Calculated properties

Zr$_3$N$_2$(11-20) surface (R3m, #160), 8.0-Å-thick slab
functional: PBEsol
density of states within about 0.2 eV of the Fermi energy: 0.793 states/eV per atom